Zr3Co2Cu3 (P-62m)
functional: r²SCAN
ρ: 7.747 g/cm3
average distance from each atom to its closest neighbor: 2.584 angstrom
a: 6.647 angstrom
lattice parameter c: 3.261 angstrom
mean Zr-site bond distance (CN = 12): 2.852 angstrom

Zr2FeRh (Cmmm)
functional: r²SCAN
ρ: 8.287 g/cm3
average distance from each atom to its closest neighbor: 2.794 angstrom
a: 6.507 angstrom
unit cell dimension b: 12.93 angstrom
lattice parameter c: 3.250 angstrom
mean Fe-site bond distance (CN = 8): 2.790 angstrom

SnHfS3Te (P3m1)
functional: r2SCAN+rVV10
ρ: 5.752 g/cm3
average distance from each atom to its closest neighbor: 2.628 angstrom
a: 3.740 angstrom
lattice parameter c: 12.42 angstrom
mean Hf-site bond distance (CN = 6): 2.564 angstrom

C18H12N2Se2 (P-1)
functional: rVV10
ρ: 1.908 g/cm3
average distance from each atom to its closest neighbor: 1.200 angstrom
unit cell dimension b: 7.939 angstrom
lattice parameter c: 12.82 angstrom
average distance from the Se site to its first coordination shell: 1.851 angstrom

BaTa2Sb2O11 (Cm)
functional: r²SCAN
ρ: 5.757 g/cm3
average distance from each atom to its closest neighbor: 1.927 angstrom
a: 9.605 angstrom
unit cell dimension b: 5.720 angstrom
lattice parameter c: 10.10 angstrom
cell angle beta (conventional cell): 107.2 °

Rh4Zn3Bi (I4/mmm)
functional: r²SCAN
ρ: 11.60 g/cm3
average distance from each atom to its closest neighbor: 2.619 angstrom
a: 4.378 angstrom
lattice parameter c: 12.20 angstrom
mean Bi-site bond distance (CN = 8): 2.697 angstrom

ScTiRu6B (P42/mmc)
functional: r²SCAN
ρ: 9.445 g/cm3
average distance from each atom to its closest neighbor: 2.237 angstrom
a: 5.646 angstrom
lattice parameter c: 7.832 angstrom

MgCdZn4Se6 (P3m1)
functional: PBEsol
ρ: 5.039 g/cm3
average distance from each atom to its closest neighbor: 2.467 angstrom
a: 4.060 angstrom
lattice parameter c: 20.13 angstrom
mean Se-site bond distance (CN = 4): 2.498 angstrom

YTiTa2O8 (P2)
functional: r²SCAN
ρ: 7.160 g/cm3
average distance from each atom to its closest neighbor: 1.965 angstrom
a: 4.910 angstrom
unit cell dimension b: 5.700 angstrom
lattice parameter c: 5.196 angstrom
cell angle beta (conventional cell): 91.77 °

AgRuNi2C (P4/mmm)
functional: r²SCAN
ρ: 9.538 g/cm3
average distance from each atom to its closest neighbor: 2.098 angstrom
a: 3.856 angstrom
lattice parameter c: 3.962 angstrom
mean Ag-site bond distance (CN = 12): 2.752 angstrom

WCu8 (I4/mmm)
functional: PBEsol
ρ: 10.71 g/cm3
average distance from each atom to its closest neighbor: 2.513 angstrom
a: 7.911 angstrom
lattice parameter c: 3.431 angstrom
mean Cu-site bond distance (CN = 12): 2.566 angstrom

MoCu5 (P-62m)
functional: r²SCAN
ρ: 9.351 g/cm3
average distance from each atom to its closest neighbor: 2.562 angstrom
a: 4.461 angstrom
lattice parameter c: 4.261 angstrom
mean Cu-site bond distance (CN = 12): 2.585 angstrom